Crystal, Symmetry, System, Method, Result, measured
magnesium orthosilicate (Mg2SiO4), #36, -, HISS, theoretical widest band gap in the vicinity of the Fermi level 8.054 eV; theoretical gap between the highest occupied and lowest unoccupied levels 8.054 eV, "Mg2SiO4 (forsterite, Pnma): band gap = 7.8 eV"
Sr3Pt4Zn4, #71, "neutral Zn-on-Pt antisite defect (3-fold site), 33-atom cell", r2SCAN, D(E) averaged from about 0.4 eV below to about 0.4 eV above EF 0.350 states/eV per atom, -